Simulation summary

formula  symmetry  functional  result
monoclinic CdCs$_{2}$H$_{2}$Br$_{6}$  C2/m  r2SCAN + SOC  valence spin splitting 0.00 meV; valence spin splitting coefficient α 0.00 eV Å; conduction spin splitting 0.00 meV; conduction spin splitting coefficient α 0.00 eV Å
cubic BiFe$_{6}$Y$_{12}$  Im$\bar{3}$  r2SCAN  bulk modulus 53 GPa